With LDA, we obtain for a (11-20) slab of HgZnSSe (space group R3m, no. 160) (4.1 Å film) a surface formation energy of 0.46 J/m2. Calculations on PbCl2 (space group Fm-3m, no. 225) with PBEsol yield a theoretical smallest direct gap of 3.853 eV. In the lab, PbCl2 (orthorhombic, Pnma) shows a band gap of 4.86 eV (5 K, from n=1 and n=2 excitons, assumed hydrogenic, exciton series). With PBEsol, we obtain for W12TaMo (space group P-1) a density of states N(E) averaged over approximately EF ± 0.4 eV of 0.436 states/eV per atom, a Hill-averaged shear modulus GH of 148.7 GPa, a modulus of elasticity (Hill average) of 385.3 GPa, a maximum zone-centre phonon frequency ω_max of the modelled cell of 253.4 1/cm, a mixing energy relative to W6Mo and W6Ta in the C2/m structure of -10.51 meV/atom and a Poisson's ratio (Voigt–Reuss–Hill average) of 0.295. Calculations on In2CS (space group P3m1, no. 156) with PBEsol (remark: without LO-TO splitting) yield a highest phonon wavenumber at q = 0 (without LO–TO splitting) of 535 1/cm. Calculations on a (100) slab of Ag2NiSn (space group P4/nmm, no. 129) (8.4 Å film) with r2SCAN yield a theoretical energy gap of 0.00 eV. With LDA, we obtain for Rb2TeBrCl5 (space group I4mm, no. 107) an average volume per atom of 27.7 Å³ per atom. With PBEsol, we obtain for a (100) slab of tetragonal Pt2Si (9.8 Å film) a WF of 5.30 eV. In the lab, Pt2Si (I4/mmm) shows a work function of 5.6 eV (approximate mid-value of reported values). Calculations on a (010) slab of ZrGa2-type TiAl2 (18.1 Å film) with LDA yield a WF of 4.21 eV. Calculations on the (100) surface of ZrCuSiAs (space group P4/nmm) (7.3 Å film) with r2SCAN yield an average nearest-neighbor distance of 2.486 angstrom, a distance between the top and bottom atomic planes of the slab of 6.002 angstrom and a minimum nearest-neighbour distance of 2.368 angstrom. Calculations on the neutral O vacancy (next to 2 Si) in SnGeSi2O8 (space group Immm, no. 71) (36-atom cell) with r2SCAN yield a maximum atomic displacement in the host lattice of 0.816 angstrom. Calculations on a sheet of orthorhombic Sb2Se3 (space group Pnma) (2 layers) with LDA yield an electron affinity χ of 4.61 eV. Measurements on Sb2Se3 (Pnma) find an electron affinity of 4.15 eV. With PBE, we obtain for a (001) slab of rock-salt KCl (space group Fm-3m, no. 225) (12.4 Å film) (remark: doubtful: it includes the strain energy of another functional's geometry) a surface formation energy of 0.10 J/m2. Experimentally, it has a surface energy of 0.11 J/m² ((001) face, extrapolated to 0 K, cleavage or contact angle). Calculations on Na3LiV4O12 (space group C2, no. 5) with SCAN (remark: doubtful: it includes the strain energy of another functional's geometry) yield a mixing energy relative to NaVO3 and LiVO3 in the C2/c structure of -0.002 meV/atom. Calculations on a (11-20)-oriented slab of Cd2PCl (about 9 Å thick (on the ordered crystal's own axes), with As for the outermost P) with HSE06@PBE yield a theoretical energy gap of 1.59 eV. With PBE, we obtain for a (110) slab of antifluorite Li2Se (8.5 Å film) an ionisation energy of 5.26 eV. Calculations on the neutral Ga vacancy (site 1 of 2) in InGa2As3 (space group P3m1, no. 156) (24-atom cell, from the pure elements) with PET-MAD-S 1.6 (machine-learned potential) yield a formation enthalpy of 3.69 eV. Calculations on a (110) slab of B3 AlSb (13.2 Å film) with HSE06@PBE yield an electron affinity χ of 3.88 eV. Experimentally, it has an electron affinity of 3.65 eV (single crystal, (110) face, photoelectric threshold minus gap). With PW91, we obtain for the (100) surface of TiIrSi2 (space group Pmn21) (3.9 Å film) a WF of 4.55 eV. Calculations on the (110) surface of WGeSi (space group I4mm) (11.6 Å film) with PBEsol yield a density of states N(E) averaged over approximately EF ± 0.2 eV of 0.605 states/eV per atom. With PBEsol, we obtain for Ca2AgGa (space group Amm2, no. 38) an a of 4.539 angstrom, a b of 4.072 angstrom, a unit cell dimension c of 11.13 angstrom, a density ρ of 4.162 g/cm3, an average nearest-neighbor distance of 2.896 angstrom and a minimum nearest-neighbour distance of 2.691 angstrom. Calculations on a (010) slab of AlGa5As6 (space group Cm, no. 8) (12.2 Å film) with r2SCAN yield a theoretical smallest direct gap of 1.419 eV. Calculations on a (110) slab of HfZrNbN3 (space group I4mm, no. 107) (6.7 Å film) with PBEsol yield a surface formation energy of 1.66 J/m2. Calculations on MgCd4S4Te (space group I-4m2, no. 119) with PBE yield an a of 4.282 angstrom, a unit cell dimension c of 29.72 angstrom, a density ρ of 4.448 g/cm3, an average nearest-neighbor distance of 2.578 angstrom and a minimum nearest-neighbour distance of 2.489 angstrom. Calculations on AlIn3P2AsSb (space group Pmm2, no. 25) with PET-MAD-S 1.6+D3(BJ) (machine-learned potential) yield an average volume per atom of 26.5 Å³ per atom. Calculations on Fe2Co3Ni3 (space group P-4m2, no. 115) with LDA yield a spin polarisation of the electronic states near the Fermi level of -25.12 % and a max. atomic spin moment ms of 2.568 Bohr magnetons. With PBEsol, we obtain for Cs3RbO2 (space group Pn-3m, no. 224) (remark: doubtful: the cell and its end members may not have kept one structure) a mixing energy relative to Rb2O and Cs2O in the Fm-3m structure of 7.647 meV/atom. Calculations on a (111) slab of vacancy-ordered double perovskite Rb2TiCl6 (space group Fm-3m, no. 225) (17.7 Å film) with PBE yield a theoretical smallest direct gap of 2.239 eV. Calculations on Ga incorporated on the Pb sublattice in tetragonal PbTiO3 (space group P4mm, no. 99) (1 in 6) with PBE (remark: doubtful: it includes the strain energy of another functional's geometry) yield a substitution energy E_sub of 0.55 eV. Calculations on neutral H in an interstitial position in Cr3Si-type Mo3Si (32-atom cell) with r2SCAN yield a maximum atomic displacement in the host lattice of 0.116 angstrom. Calculations on Pb substituting for Zr in ZrMoN2 (space group P3m1) (1 in 9) with optB88-vdW yield a density of states N(E) averaged over approximately EF ± 0.4 eV of 0.386 states/eV per atom. With PBE, we obtain for the (001) surface of PtGe2 (space group Pnnm) (7.3 Å film) a WF of 4.55 eV. With PBE, we obtain for a (001) slab of NaMnF4 (space group P21/c, no. 14) (5.6 Å film) a net magnetic moment μ of 0.67 μB/atom.